First-principles data

triclinic C₂₀H₁₅N₃O [No. 2] was studied in r²SCAN+rVV10, where its EFG tensor eigenvalue Vzz for O equals -14.7 ×10²¹ V/m², its EFG asymmetry parameter η at the O site equals 0.31, its modulus of the oxygen nuclear quadrupole coupling e²Qq/h equals 9.09 MHz and its highest zero-field quadrupole resonance frequency of the O nuclei equals 2.68 MHz.

La2MgIn [Pmmm] was studied in DFT-r2SCAN, where its Drude plasma frequency equals 2.93 eV, its vF,rms equals 3.48 ×10⁵ m/s, its product of resistivity and mean free path equals 22.1 ×10⁻¹⁶ Ω m², its minimum plasma frequency equals 2.67 eV, its largest principal plasma frequency equals 3.17 eV and its electrical resistivity times electron mean free path (ρ·λ) for transport along the best axis equals 19.3 ×10⁻¹⁶ Ω m².

rhombohedral KMo(BO₃)₂ [No. 148] was studied in r²SCAN+U, where its energy above the ground-state hull equals 71 meV atom⁻¹ and its ρ_calc equals 3.38 g/cm^3.

Within DFT-r2SCAN, orthorhombic Y₄NiIr₃ [No. 47] is found to have a C44 of 30.7 GPa, a C55 of 49.5 GPa and a C66 of 49.9 GPa.